First-principles data

transition-state theory on rev-vdW-DF2//r²SCAN+rVV10 (no better than guessing on published processes) gives the initial uptake of HfCl4 after the inhibitor 3-hexyne (100 Pa; a layer with a one-molecule gap in each cell wherever it stays) on bare TiN(100) versus amorphous SiO2 with 4.1 OH per nm² (p_precursor = 10 Pa) (remark: this method missed its lab check on sticking probabilities; first steps on ideal surfaces, not a film's selectivity; one patch of a glass that a learned potential made; the limits are for a further step that takes 1 s or no time; the slab has a lower form; this approach missed its lab check on selectivity; uptake on TiN(100) may be too high) a lower limit of log10 of the uptake rate on TiN(100) over that on SiO2 at 350 °C of -10.3 and an upper limit of lg(R_TiN(100)/R_SiO2) at T = 350 °C of 0.8.